Calculated properties

| compound | case | functional | remark | result |
|---|---|---|---|---|
| heavily silicon-doped AlAs (F-43m, 1.4×10²¹ dopant atoms/cm³ on 6.25% of the aluminum sites) | periodic array of neutral dopants, at the undoped r2SCAN lattice | DFT-r2SCAN | not checked against measurements | mean lattice strain Δa/a on cell relaxation -0.208 %; linear lattice strain per unit dopant concentration -1.52 Å3; calculated shift in band-gap energy when only the dopants' lattice strain is included -0.009 eV |
| MgZnO2 (Pmc21) with Si on 12.5% of the Mg sites (2.6×10²¹ cm⁻³) | ordered alloy, periodic array of neutral dopants, at the undoped r2SCAN lattice | DFT-r2SCAN | not checked against measurements | mean lattice strain Δa/a on cell relaxation 0.445 %; relative change in the a lattice constant if the cell were allowed to relax -0.351 %; lattice strain along b if the cell were freed 0.482 %; stress-free strain along c 1.204 %; linear lattice strain per unit dopant concentration 1.68 Å3; calculated shift in band-gap energy when only the dopants' lattice strain is included -0.067 eV |
| indium-doped P6₃mc GaN with 1.39% substitution on the gallium sublattice (6.1×10²⁰ dopant atoms/cm³) | periodic array of neutral dopants, at the undoped r2SCAN lattice | DFT-r2SCAN | not checked against measurements | mean lattice strain Δa/a on cell relaxation 0.148 %; stress-free strain along c 0.145 %; strain ⊥ c expected on cell optimisation 0.149 %; linear lattice strain per unit dopant concentration 2.42 Å3; calculated shift in band-gap energy when only the dopants' lattice strain is included -0.030 eV |
| bulk AlSb (F-43m) in which 3.12% of the aluminum sites are occupied by carbon (impurity density 5.4×10²⁰ cm⁻³) | periodic array of neutral dopants, at the undoped r2SCAN+rVV10 lattice | DFT-r2SCAN | not checked against measurements | mean lattice strain Δa/a on cell relaxation -0.460 %; linear lattice strain per unit dopant concentration -8.60 Å3; calculated shift in band-gap energy when only the dopants' lattice strain is included -0.019 eV |